Simulation summary

Within GGA-PBEsol, Mg substituting for Ga in InGaZnO4 (R3m) (1 in 4) is found to have a substitution energy of 0.12 eV.
Within optB86b-vdW, a $\mathrm{Br_{Se}}$ center in NaCl-type tin selenide (1 out of 16) (remark: doubtful: it includes the strain energy of another functional's geometry) is found to have a substitution energy of 0.33 eV.
Within DFT-LDA, a $\mathrm{Y_{La}}$ center in LaCo$_{2}$BP (I4mm) (1 out of 5) (remark: doubtful: it includes the strain energy of another functional's geometry) is found to have a substitution energy of -0.14 eV.
Within r2SCAN-L, a $\mathrm{Ca_{Hg}}$ center in stannite Cu$_{2}$HgGeS$_{4}$ (I-42m) (1 out of 4) (remark: doubtful: it includes the strain energy of another functional's geometry) is found to have a substitution energy of -3.73 eV.
A $\mathrm{Na_{Ca}}$ center in MgZn2-type CaCd$_{2}$ (1 out of 12) was studied in optB88-vdW (remark: doubtful: it includes the strain energy of another functional's geometry), where its substitution energy equals 0.66 eV.
Within HSE, a $\mathrm{Mn_{Co}}$ center in CoAg (R-3m) (1 out of 16) (remark: doubtful: it includes the strain energy of another functional's geometry) is found to have a substitution energy of -2.37 eV.
A $\mathrm{Zn_{Pd}}$ center in YPt$_{5}$Pd$_{2}$ (Pbam) (1 out of 8) was studied in HSE, where its substitution energy equals -1.05 eV.
Within GGA-PBEsol, a $\mathrm{Cu_{Fe}}$ center in Zr$_{4}$FeNi (I422) (1 out of 4) is found to have a substitution energy of -0.02 eV.
A $\mathrm{P_{Te}}$ center (4-fold site) in Rh$_{3}$Te$_{8}$ (R-3) (1 out of 24) was studied in GGA-PBEsol, where its substitution energy equals 0.18 eV.
Within MACE-MPA-0 (machine-learned potential), a $\mathrm{Zn_{Al}}$ center in B8 aluminum arsenide (1 out of 18) is found to have a substitution energy of 0.64 eV.
Within GGA-PBEsol, a $\mathrm{Au_{Cu}}$ center in TiAgCu$_{4}$ (F-43m) (1 out of 16) is found to have a substitution energy of 0.02 eV.
A $\mathrm{Mg_{Ag}}$ center (10-fold site) in Ba$_{5}$Ag$_{3}$ (Fmmm) (1 out of 12) was studied in r²SCAN, where its substitution energy equals 0.23 eV.
Within SevenNet-0 (machine-learned potential), a $\mathrm{O_{N}}$ center (site 6 of 8) in Zn$_{3}$Al$_{2}$Si$_{3}$N$_{8}$ (Pm) (1 out of 16) is found to have a substitution energy of -1.73 eV.
Within GAM, a $\mathrm{Sb_{P}}$ center in wurtzite boron phosphide (P6$_{3}$mc) (1 out of 36) is found to have a substitution energy of 2.62 eV.
Zr substituting for Lu in LiLuPdGe (F-43m) (1 in 8) was studied in r²SCAN (remark: doubtful), where its substitution energy equals 0.88 eV.
A $\mathrm{Mo_{W}}$ center (site 4 of 4) in ordered WS$_{0.5}$Se$_{1.5}$ (P3m1) (1 out of 12) was studied in r2SCAN+rVV10, where its substitution energy equals -0.44 eV.
Within PET-MAD-S 1.6 (machine-learned potential), a $\mathrm{P_{Te}}$ center in Sc$_{4}$As$_{3}$Te (Cmmm) (1 out of 4) is found to have a substitution energy of -0.70 eV.
Within HSE, Cd substituting for Cu (next to 8 Al and 4 Pt) in Pt3Cu2Al3 (P4mm) (1 in 8) is found to have a substitution energy of 0.69 eV.
Within r2SCAN+rVV10, a $\mathrm{Mn_{Fe}}$ center in FeRh$_{3}$Al$_{2}$ (P4/mmm) (1 out of 4) is found to have a substitution energy of -0.76 eV.
A $\mathrm{Bi_{Sb}}$ center in Hf$_{6}$InSb (Pm-3) (1 out of 4) was studied in AM05 (remark: doubtful: it includes the strain energy of another functional's geometry), where its substitution energy equals 0.91 eV.
A $\mathrm{Hg_{Zn}}$ center in ordered Cd$_{0.5}$Zn$_{0.5}$S$_{0.75}$Se$_{0.25}$ (Amm2) (1 out of 8) was studied in HSE, where its substitution energy equals 1.35 eV.
Within r2SCAN+D3(BJ), a $\mathrm{P_{S}}$ center (site 5 of 7) in ordered W$_{0.6}$Mo$_{0.4}$S$_{1.4}$Se$_{0.6}$ (Cm) (1 out of 14) is found to have a substitution energy of 1.90 eV.
Within r²SCAN, vanadium incorporated on the manganese sublattice in ordered Zr$_{0.5}$Ti$_{1.5}$Mn (P4/mmm) (1 out of 8) is found to have a substitution energy of 0.16 eV.
Within GGA-PBEsol, a $\mathrm{Sn_{Ga}}$ center in ZrGaAl$_{2}$ (I4/mmm) (1 out of 9) is found to have a substitution energy of 0.37 eV.
Vanadium incorporated on the titanium sublattice in Ti$_{2}$PS$_{2}$ (R-3m) (1 out of 14) was studied in r2SCAN+D3(BJ), where its substitution energy equals 1.28 eV.
A $\mathrm{Mn_{Ti}}$ center in TiCr$_{2}$ (Fd-3m) (1 out of 8) was studied in r²SCAN, where its substitution energy equals 1.10 eV.
Within r2SCAN+D3(BJ), Sb substituting for Se (site 1 of 8) in a sheet of Hf3Ti2Se8Te2 (1 in 16) is found to have a substitution energy of 2.22 eV.
Within r2SCAN+rVV10, a $\mathrm{Cu_{Pt}}$ center (4-fold site) in Ca$_{2}$TiPt$_{3}$Si$_{4}$ (C222) (1 out of 9) is found to have a substitution energy of 1.73 eV.
Within AM05, a $\mathrm{Ge_{Sn}}$ center in strontium stannate (SrSnO$_{3}$) (Imma) (1 out of 6) (remark: doubtful: it includes the strain energy of another functional's geometry) is found to have a substitution energy of 0.43 eV.
Within r²SCAN, Bi substituting for Te (next to 2 V and 1 Zr) in a sheet of Zr2VS4Te2 (1 in 6) (remark: doubtful) is found to have a substitution energy of 0.84 eV.
Within r²SCAN, Ni substituting for Se (site 2 of 3) in ZrSe3 (P21/m) (1 in 24) (remark: doubtful: it includes the strain energy of another functional's geometry) is found to have a substitution energy of 1.03 eV.
Within DFT-LDA, Sn substituting for In in PdCu4In (F-43m) (1 in 4) (remark: doubtful: it includes the strain energy of another functional's geometry) is found to have a substitution energy of 0.10 eV.